DFT results

At the PBEsol level, a Co adatom on Pd(100) shows a distance to the nearest Pd atom (at its lowest site) of 2.39 Å, a height above the clean surface's outermost atom (at its lowest site) of 1.34 Å, a Bader charge (at its lowest site) of 0.42 e and a magnitude of its Hirshfeld spin moment (at its lowest site) of 2.35 μB.

At the r2SCAN+rVV10 level, a single Co adatom on 1 ML pseudomorphic Pd/Ru(0001) (remark: the added element's arrangement is assumed) shows a distance to the nearest Pd atom (at its lowest site) of 2.42 Å, a height above the clean surface's outermost atom (at its lowest site) of 1.90 Å, a Bader charge (at its lowest site) of 0.45 e, a magnitude of its Hirshfeld spin moment (at its lowest site) of 2.51 μB and an energy in the hcp hollow less that in the fcc hollow of -0.002 eV.

At the r2SCAN+rVV10 level, a Mo adatom on a pseudomorphic monolayer of Pd on Mo(110) (remark: functionals disagree on its spin; the added element's arrangement is assumed) shows a distance to the nearest Pd atom (at its lowest site) of 2.59 Å, a height above the clean surface's outermost atom (at its lowest site) of 1.87 Å, a Bader charge (at its lowest site) of 0.53 e and a magnitude of its Hirshfeld spin moment (at its lowest site) of 3.72 μB.